{"compound": "W at the symmetric (10-11)[1-210] tilt GB in Ru (hcp)", "system": "substitutional at Ru site, 1.52 solute atoms/nm²", "method": "DFT (r2SCAN)", "minimum W-Ru distance [Å]": 2.62, "W solute Bader net charge [e]": 0.89, "dilation normal to the GB plane relative to the clean GB [Å]": 0.02}
{"compound": "W substituting for Ru at the Σ5 (310)[001] symmetric tilt grain boundary in CsCl-type RuAl", "system": "1.18 solute atoms per nm²", "method": "DFT (r2SCAN)", "minimum W-Ru distance [Å]": 2.48, "minimum W-Al distance [Å]": 2.57, "W solute Bader net charge [e]": 0.13, "dilation normal to the GB plane relative to the clean GB [Å]": 0.05}